r²SCAN predicts that Vac_O⁰ in KIr2O4 (Pmmn, no. 59) (O-rich growth conditions) has a defect formation energy of 2.7 eV.

r²SCAN+rVV10 gives trinickel phosphide (Pnma, no. 62) a bulk modulus of 223 GPa. Experimentally, Ni3P (schreibersite, I-4) has a bulk modulus of 195 GPa (298 K, isothermal, third-order Birch-Murnaghan fit, powder and single-crystal data, synchrotron XRD compression).

r²SCAN gives NaCuHfSe3 (P2_1/m, no. 11) a net moment of 0.0 μB/atom.

PBEsol gives YZrAsS (R3m) a bulk modulus of 114 GPa.

r²SCAN gives Y5Ni2IF (I4/mcm, no. 140) a density of 5.59 g/cm³, an energy above competing phases of 146 meV/atom, a cohesive energy of 4.51 eV/atom and a states at Fermi level of 0.64 per eV per atom.

PET-OMat corrected by r²SCAN, by classical dynamics gives YIr2O6 (P-31m) (remark: an upper limit) a log10 of O's tracer diffusion coefficient (or its upper limit) at 1200 K with 2% of its sites empty, in dynamics under a potential corrected by DFT of -9.44 cm²/s and a log ionic conductivity of O (or its upper limit) at 1200 K with 2% of its sites empty of -3.84 log₁₀ of S/cm.

r²SCAN+rVV10 gives Hg2CdSe3 (Cc) a net moment of 0.0 μB/atom.

HSE06 gives CaAlCrO4 (Pnma, no. 62) a computed band gap of 5.1 eV.